Calculations on a cubic Ba₃SnO(110)/fcc Rh(110) junction with r2SCAN+rVV10 yield a work of separation of 1.86 J/m², a shortest distance across of 2.72 Å and a contact potential of -2.74 eV.